InGaPAs (space group P3m1, trigonal) was studied in RPBE+D3 (remark: doubtful: it includes the strain energy of another functional's geometry), where its ΔEf equals -0.29 eV per atom.
Nb2B (space group I4/mcm, tetragonal) was studied in LDA (remark: doubtful: it includes the strain energy of another functional's geometry), where its ΔEf equals -0.48 eV per atom.
Ni4Co4CN (space group P4/mmm, tetragonal) was studied in r²SCAN (remark: doubtful: it includes the strain energy of another functional's geometry), where its ΔEf equals 0.16 eV per atom.
Na2SeO (space group P31m, trigonal) was studied in PBE, where its ΔEf equals -0.96 eV per atom.